Computed values

C (Fd-3m), K on C's site, charge +1, 2 unpaired electrons by DFT-HSE06 (remark: from a small supercell, whose images affect the defect strongly; rough, as it relaxed to another structure than r2SCAN's; that move may be an artifact of one k-point) → distance from K to C (the 4 nearest C) 2.00 Å, stretching force constant between K and C (the 4 nearest C) 16.6 eV/Å²